Simulation summary

According to HSE06@PBE, MgO6Si2Zn in R3 (at 6 GPa) has a calculated band gap of 7.0 eV.